Simulation summary

## ScNi3B2 (Imma)
DFT (r2SCAN) results
imaginary part of the dielectric constant due to interband transitions at 0.5 eV: 54
imaginary part of the dielectric constant due to interband transitions at 0.75 eV: 36
imaginary part of the dielectric constant due to interband transitions at 1 eV: 31
imaginary part of the dielectric constant due to interband transitions at 1.25 eV: 30
imaginary part of the dielectric constant due to interband transitions at 1.5 eV: 25
imaginary part of the dielectric constant due to interband transitions at 2 eV: 15

## Zr4CBi2N (P-3m1)
DFT (r2SCAN) results
imaginary part of the dielectric constant due to interband transitions at 3 eV: 13
imaginary part of the dielectric constant due to interband transitions at 5 eV: 11

## ScZrIrCu (F-43m)
DFT (r2SCAN) results
imaginary part of the dielectric constant due to interband transitions at 3 eV: 7.8
imaginary part of the dielectric constant due to interband transitions at 5 eV: 13

## IrPtGe6S2 (P-1)
DFT (r2SCAN) results
imaginary part of the dielectric constant due to interband transitions at 0.5 eV: 18
imaginary part of the dielectric constant due to interband transitions at 0.75 eV: 14
imaginary part of the dielectric constant due to interband transitions at 1 eV: 13
imaginary part of the dielectric constant due to interband transitions at 1.25 eV: 14
imaginary part of the dielectric constant due to interband transitions at 1.5 eV: 13
imaginary part of the dielectric constant due to interband transitions at 2 eV: 19

## Ti6FePd (C2/m)
DFT (r2SCAN) results
imaginary part of the dielectric constant due to interband transitions at 0.5 eV: 63
imaginary part of the dielectric constant due to interband transitions at 0.75 eV: 49
imaginary part of the dielectric constant due to interband transitions at 1 eV: 45
imaginary part of the dielectric constant due to interband transitions at 1.25 eV: 39
imaginary part of the dielectric constant due to interband transitions at 1.5 eV: 37
imaginary part of the dielectric constant due to interband transitions at 2 eV: 27

## CaY2S3 (Immm)
DFT (r2SCAN) results
imaginary part of the dielectric constant due to interband transitions at 0.5 eV: 12
imaginary part of the dielectric constant due to interband transitions at 0.75 eV: 22
imaginary part of the dielectric constant due to interband transitions at 1 eV: 8.7
imaginary part of the dielectric constant due to interband transitions at 1.25 eV: 3.2
imaginary part of the dielectric constant due to interband transitions at 1.5 eV: 1.7
imaginary part of the dielectric constant due to interband transitions at 2 eV: 0.94

## Y5Mo2C7 (Cmmm)
DFT (r2SCAN) results
imaginary part of the dielectric constant due to interband transitions at 0.5 eV: 22
imaginary part of the dielectric constant due to interband transitions at 0.75 eV: 15
imaginary part of the dielectric constant due to interband transitions at 1 eV: 19
imaginary part of the dielectric constant due to interband transitions at 1.25 eV: 16
imaginary part of the dielectric constant due to interband transitions at 1.5 eV: 13
imaginary part of the dielectric constant due to interband transitions at 2 eV: 13

## indium(III) selenide (In2Se3) (R-3c)
r2SCAN+rVV10 results
imaginary part of the dielectric constant due to interband transitions at 0.5 eV: 1.2
imaginary part of the dielectric constant due to interband transitions at 0.75 eV: 1.4
imaginary part of the dielectric constant due to interband transitions at 1 eV: 1.7
imaginary part of the dielectric constant due to interband transitions at 1.25 eV: 2.0
imaginary part of the dielectric constant due to interband transitions at 1.5 eV: 2.1
imaginary part of the dielectric constant due to interband transitions at 2 eV: 2.4

## CaYAu2In4 (Amm2)
DFT (r2SCAN) results
imaginary part of the dielectric constant due to interband transitions at 3 eV: 14
imaginary part of the dielectric constant due to interband transitions at 5 eV: 4.5

## CaRh3Ge7 (R-3c)
DFT (r2SCAN) results
imaginary part of the dielectric constant due to interband transitions at 3 eV: 18
imaginary part of the dielectric constant due to interband transitions at 5 eV: 13

## Ni2Pt3Cu (P4/mmm)
DFT (r2SCAN) results
imaginary part of the dielectric constant due to interband transitions at 0.5 eV: 95
imaginary part of the dielectric constant due to interband transitions at 0.75 eV: 58
imaginary part of the dielectric constant due to interband transitions at 1 eV: 46
imaginary part of the dielectric constant due to interband transitions at 1.25 eV: 36
imaginary part of the dielectric constant due to interband transitions at 1.5 eV: 29
imaginary part of the dielectric constant due to interband transitions at 2 eV: 20

## La2Ni3Si5 (Ibam)
DFT (r2SCAN) results
imaginary part of the dielectric constant due to interband transitions at 3 eV: 15
imaginary part of the dielectric constant due to interband transitions at 5 eV: 12

## Y2Pt4InGe3 (P-4m2)
DFT (r2SCAN) results
imaginary part of the dielectric constant due to interband transitions at 0.5 eV: 54
imaginary part of the dielectric constant due to interband transitions at 0.75 eV: 25
imaginary part of the dielectric constant due to interband transitions at 1 eV: 24
imaginary part of the dielectric constant due to interband transitions at 1.25 eV: 18
imaginary part of the dielectric constant due to interband transitions at 1.5 eV: 15
imaginary part of the dielectric constant due to interband transitions at 2 eV: 13

## Ti2WAu (P4/mmm)
DFT (r2SCAN) results
imaginary part of the dielectric constant due to interband transitions at 3 eV: 16
imaginary part of the dielectric constant due to interband transitions at 5 eV: 10

## SbAs2P (P4mm)
DFT (r2SCAN) results
imaginary part of the dielectric constant due to interband transitions at 0.5 eV: 205
imaginary part of the dielectric constant due to interband transitions at 0.75 eV: 250
imaginary part of the dielectric constant due to interband transitions at 1 eV: 110
imaginary part of the dielectric constant due to interband transitions at 1.25 eV: 52
imaginary part of the dielectric constant due to interband transitions at 1.5 eV: 36
imaginary part of the dielectric constant due to interband transitions at 2 eV: 28

## Ag5Zn5Ga2 (C2/m)
DFT (r2SCAN) results
imaginary part of the dielectric constant due to interband transitions at 3 eV: 8.2
imaginary part of the dielectric constant due to interband transitions at 5 eV: 3.1